First-principles data

- alpha-alumina, C(O) center, net spin 2 μB at charge 0 and 1 μB at charge -1: HISS (remark: this method missed its lab check) transition level above valence band (0/-1) 4.42 eV, transition level below conduction band (0/-1) 5.02 eV
- H_i defect in amorphous Ga-Zn oxide, cation ratio Ga:Zn = 1:5, 150-atom sample no. 2: HISS + transition-state theory with r2SCAN prefactors (remark: a learned potential made the glass; the activation energy is too high, to judge by measurements) log10 of the defect's diffusivity in cm²/s (at 100 °C, Fermi level at the conduction band minimum, with trapping at charge -1) -23.2, log10 of the defect's diffusivity in cm²/s (at 200 °C, Fermi level at the conduction band minimum, with trapping at charge -1) -18.4, log10 of the defect's diffusivity in cm²/s (at 300 °C, Fermi level at the conduction band minimum, with trapping at charge -1) -15.3, log10 of the defect's diffusivity in cm²/s (at 400 °C, Fermi level at the conduction band minimum, with trapping at charge -1) -13.0